Computed values

Formula	Space group	Theory	Result
Mg3Hf2TiIr3Al3	Imm2	r²SCAN	lowest q = 0 optical phonon frequency ν_opt (minus sign if imaginary) 84.16 cm-1; average electronic part of the relative permittivity 17.28; isotropically averaged refractive index n(λ → ∞) 4.157
Rb₂LaScS₄	#164	optB88-vdW	mean atomic volume 27.6 Å³ per atom